bare W(110), reaction Hf(NO3)4 → HfN4O12* (with its ring open) at a full inhibitor layer of acetylacetone (enol) (bound by Hacac → C5H7O2* + ½ H2; 2.7 per nm²), less one molecule per cell,, 1.48 nm² cell, gas at 10 Pa by transition-state theory on rev-vdW-DF2//r2SCAN+rVV10 (remark: not checked against measurements; an upper limit; with estimated vibrations) -> log10 γ (γ = reaction probability per collision) at 250 °C 0.0
TiN(111), with a full layer of O in the places of the next N, and H on one O in three, reaction O-H* + HfCp(NMe2)3 → O-Hf(C5H5)(NMe2)2* + HNMe2 (with further changes of bonds; HfCp(NMe2)3 = (cyclopentadienyl)tris(dimethylamido)hafnium), 0.93 nm² cell, gas at 10 Pa by transition-state theory on rev-vdW-DF2//r2SCAN+rVV10 (remark: this method missed its lab check on sticking probabilities; an upper limit; no saddle was found) -> log10 γ (γ = reaction probability per collision) at 250 °C 0.0